compound  symmetry  system  functional  remark  vacuum work function [eV]
monoclinic La2Co2Ge2N (010) surface  C2/m  5.9 Å film  HSE06  -  3.65
rhombohedral VCo2Si3 (11-20) surface  R3m  5.6 Å film  LDA  -  4.81
BaPb3  -  (0001)-cut slab, about 14 Å thick, with Sn for the outermost Pb  PBEsol  -  3.32
orthorhombic MoInO4 (010) surface  Cmmm  10.2 Å film  PBEsol  doubtful: the cell isn't fully relaxed  4.57
Ca3RhCu  Pmmn  (001) surface, 12.9 Å film  optB88-vdW  -  3.44
tetragonal BaIrPtGa2 (100) surface  P4/nmm  6.6 Å film  HSE06  -  3.52
PtAu2  P-3m1  (11-20) surface, 5.7 Å film  vdW-DF2  -  5.14
orthorhombic Sr3Al2Sn2 (100) surface  Immm  8.9 Å film  HSE06  -  3.38
tetragonal Fe4Zn3 (101) surface  I4/mmm  8.6 Å film  HSE06  doubtful  3.71
monoclinic V5Pd (010) surface  C2/m  9.1 Å film  HSE06  -  3.62
Pd8AuSn2  C2/m  (100) surface, 13.3 Å film  r2SCAN  -  4.57
hexagonal Ti4NiGaN2 (11-20) surface  P-6m2  7.4 Å film  LDA  -  3.31
tetragonal TiTaNb2N4 (110) surface  P4mm  10.8 Å film  PBEsol  -  3.10
tetragonal TiW4 (110) surface  I4/m  5.0 Å film  HSE06  -  4.19
CsBH4  -  (001) film, about 14 Å thick (on the ordered crystal's own axes), with Br for the outermost H  PBEsol  -  2.26
tetragonal WSi (100) surface  P4/nmm  11.0 Å film  rev-vdW-DF2  -  4.61
orthorhombic HfMoN2 (100) surface  Pnma  8.1 Å film  HSE06  doubtful: the cell's symmetry or starting geometry may have kept it from a lower structure  4.50
trigonal Mg2In7 (0001) surface  P-31m  14.6 Å film  r²SCAN+SOC  doubtful: the k-mesh, or the interpolation on it, may be too coarse  4.18
tetragonal PtTe (101) surface  P4_2/mmc  6.8 Å film  HISS  -  5.39
CsCuF3  I4/mcm  (100) surface, 12.9 Å film  r²SCAN+SOC  -  5.70
tetragonal YZrAs (100) surface  I4/mmm  8.1 Å film  r2SCAN  -  3.49
orthorhombic CaAuInGa (110) surface  Cmc2_1  4.2 Å film  PBEsol  -  3.08
TaH2  -  (111) film, about 10 Å thick, with O for the outermost H  HSE06  -  4.93
GaSn2Sb  I-42d  (110) surface, 6.7 Å film  r2SCAN  doubtful  4.52